Simulation summary

Compound	Symmetry	Theory	Result
monoclinic Pt2Pd2IrFe2	C2/m	DFT-r2SCAN	nearest-neighbour Fe–Pd distance 2.65 Å; nearest-neighbour Fe–Ir distance 2.68 Å; nearest-neighbour Fe–Pt distance 2.68 Å
monoclinic Ca2SiO4	P21/m	DFT-r2SCAN	nearest-neighbour Si–O distance 1.63 Å; nearest-neighbour Ca–O distance 2.30 Å
Cu9V4O18Cl2	P-1	DFT-r2SCAN	nearest-neighbour V–O distance 1.66 Å; nearest-neighbour Cu–O distance 1.88 Å; nearest-neighbour Cu–Cl distance 2.58 Å
Mg2Pd3Al	P-3m1	DFT-r2SCAN	nearest-neighbour Mg–Pd distance 2.65 Å; nearest-neighbour Pd–Al distance 2.67 Å